Calculated properties

| formula | symmetry | method | first-neighbor distance r(Pd–F) [Å] | first-neighbor distance r(Ag–F) [Å] | first-neighbor distance r(Pd–Cl) [Å] |
|---|---|---|---|---|---|
| AgPdCl2F4 | P-1 | r2SCAN meta-GGA | 1.93 | 2.23 | 2.31 |